Computed values

rhombohedral Ga<sub>5</sub>N<sub>2</sub>As<sub>3</sub> [R3m, rhombohedral] | BEEF-vdW | volume 19.0 Å3/atom
orthorhombic Nb<sub>2</sub>IrCo<sub>5</sub> [Amm2, orthorhombic] | HSE06 | computed bandgap 0.00 eV
CsRbLiGaH6 [P3m1] | r2SCAN | computed minimum direct energy gap 1.997 eV
Ag2GaBO4 [I-4], +0.75% biaxial strain in the (001) plane | HSE06 | computed minimum direct energy gap 2.438 eV | E<sub>strain</sub> 0.491 meV atom⁻¹ | mean biaxial stress (tension positive) 0.916 GPa